Calculated properties

* ordered Mg0.6Hg0.2Zn0.2S in #160: DFT-LDA hole effective mass (harmonic mean over directions) 0.454 m_e
* lithium stannate in #36: DFT-LDA hole effective mass (harmonic mean over directions) 1.265 m_e
* Cs4TaV3N8 in #115, constrained to the Cs4TaNb3N8 lattice: r²SCAN (remark: doubtful) hole effective mass (harmonic mean over directions) 0.341 m_e
* Ca4BiTe2Br in Cmme: r²SCAN hole effective mass (harmonic mean over directions) 0.323 m_e, energy relative to the I4/mmm ordering 17.43 meV/atom
* GaAl2As3 in #156, constrained to the GaAl2P3 lattice: GGA-PBEsol hole effective mass (harmonic mean over directions) 0.217 m_e
* Mg5ZnS4TeSe in Pm: r²SCAN hole effective mass (harmonic mean over directions) 0.564 m_e
* RbMg4Bi3 in #123: MN12-L hole effective mass (harmonic mean over directions) 0.518 m_e
* Sr4Li3AgTe4F4 in #121, -2% strain applied along the [110] axis: r²SCAN (remark: doubtful) hole effective mass (harmonic mean over directions) 0.582 m_e
* C25H23NO in C2: PBEsol+D3 (remark: doubtful) hole effective mass (harmonic mean over directions) 4.292 m_e
* Bi2S2Se in #166: LDA (VWN) hole effective mass (harmonic mean over directions) 0.399 m_e
* Cd6S5Te in R3, +1% uniaxial strain along [1-100]: GLLB-SC hole effective mass (harmonic mean over directions) 0.399 m_e
* BeAs2 in #15: TM hole effective mass (harmonic mean over directions) 0.189 m_e